crystal & space group & case & method & remark & result \\
\hline
cubic NbPdSe & P2$_1$3 & - & r²SCAN & - & density of states within about 0.4 eV of the Fermi level 0.980 states/eV per atom \\
NbMoSeTe3 & P-6m2 & -2.25% uniaxial strain along [1-100], other dimensions held & r2SCAN+rVV10 & - & density of states within about 0.4 eV of the Fermi level 0.546 states/eV per atom; energy relative to the unstrained cell 5.312 meV/atom; uniaxial stress, positive in tension -2.813 GPa \\
orthorhombic Ni$_7$PtCuFe$_3$ & Pmmm & - & BEEF-vdW & - & density of states within about 0.4 eV of the Fermi level 0.930 states/eV per atom; spin polarisation near the Fermi level -64.16 %; largest spin moment on one atom 2.995 μB \\
VMoB2 & Pm & - & GAM & - & density of states within about 0.4 eV of the Fermi level 0.453 states/eV per atom \\
orthorhombic Ir$_6$NbTi$_5$ & Immm & - & vdW-DF-cx & - & density of states within about 0.4 eV of the Fermi level 0.618 states/eV per atom \\
orthorhombic Sn$_4$ReTa$_3$W$_4$ & Amm2 & keeping the W$_4$ReMo$_3$Sn$_4$ lattice & GGA-PBEsol & - & density of states within about 0.4 eV of the Fermi level 0.544 states/eV per atom \\
tetragonal Co$_3$Fe & P4/mmm & keeping the FeRu$_3$ lattice & LDA & - & density of states within about 0.4 eV of the Fermi level 1.748 states/eV per atom; spin polarisation near the Fermi level -29.34 %; largest spin moment on one atom 2.722 μB; magnetocrystalline anisotropy (positive for an easy axis) -0.070 meV/atom; magnetocrystalline anisotropy per volume (positive for an easy axis) -0.909 MJ/m³; orbital moment of the most magnetic element 0.085 μB \\
monoclinic ordered NbMo$_{2.5}$W$_{2.5}$ & P2/c & - & r2SCAN+SOC & - & density of states within about 0.4 eV of the Fermi level 0.450 states/eV per atom \\
hexagonal Mo$_6$BaKTe$_6$ & P-6 & - & HSE & - & density of states within about 0.4 eV of the Fermi level 0.192 states/eV per atom \\
rhombohedral Ni$_2$Co$_2$IrSi$_{10}$ & R3m & - & GGA-PBEsol & - & density of states within about 0.4 eV of the Fermi level 0.226 states/eV per atom \\
monoclinic ordered La$_4$YSbSe$_{0.5}$S$_{1.5}$ & C2/m & - & r2SCAN+SOC & - & density of states within about 0.4 eV of the Fermi level 0.952 states/eV per atom \\
Y3MoO6 & R-3 & - & LDA & doubtful: a missing or small moment may come from starting with too little spin, or none & density of states within about 0.4 eV of the Fermi level 0.609 states/eV per atom \\
ZrPtGe & Pnma & +0.5% biaxial strain in the (001) plane & AM05 & - & density of states within about 0.4 eV of the Fermi level 0.302 states/eV per atom \\
tetragonal Cu$_4$Ni & P4$_2$/m & P = 8 GPa & r²SCAN & - & density of states within about 0.4 eV of the Fermi level 0.441 states/eV per atom \\
orthorhombic Ga$_4$AgCu$_3$Pt$_8$ & Immm & P = 10 GPa & r²SCAN & - & density of states within about 0.4 eV of the Fermi level 0.238 states/eV per atom \\
HfZrB & P21/m & P21/m order with 64% unlike pairs & vdW-DF3-opt1 & - & density of states within about 0.4 eV of the Fermi level 0.650 states/eV per atom \\
orthorhombic Al$_6$IrNi$_3$Pt$_2$ & Amm2 & - & GGA-PBEsol & - & density of states within about 0.4 eV of the Fermi level 0.407 states/eV per atom \\
orthorhombic Co$_{10}$RhIr$_5$ & C222 & - & r²SCAN & - & density of states within about 0.4 eV of the Fermi level 1.025 states/eV per atom; spin polarisation near the Fermi level -41.63 %; largest spin moment on one atom 1.954 μB \\
cubic MoP$_2$ (molybdenum diphosphide) & Pa-3 & - & optB86b-vdW & - & density of states within about 0.4 eV of the Fermi level 0.891 states/eV per atom; spin polarisation near the Fermi level 43.25 %; largest spin moment on one atom 1.775 μB \\
tetragonal ordered Hf$_{0.25}$Ti$_{0.25}$Zr$_{0.5}$TaGe & P4mm & - & optB88-vdW & - & density of states within about 0.4 eV of the Fermi level 0.546 states/eV per atom \\
TaO3 & Pm-3m & - & LDA & - & density of states within about 0.4 eV of the Fermi level 0.700 states/eV per atom \\
cubic AuW$_2$Se$_4$ & Fd-3m & - & HSE & doubtful: the cells may be in different spin or electronic states, so their differences needn't come from the stated change & density of states within about 0.4 eV of the Fermi level 0.603 states/eV per atom \\
monoclinic Ru$_3$NbO$_8$ & C2/m & P = 5 GPa & AM05 & - & density of states within about 0.4 eV of the Fermi level 0.697 states/eV per atom \\
monoclinic Cu$_6$Ag$_6$RuCo$_3$ & Pm & - & HISS & - & density of states within about 0.4 eV of the Fermi level 0.252 states/eV per atom; spin polarisation near the Fermi level -16.24 %; largest spin moment on one atom 2.198 μB \\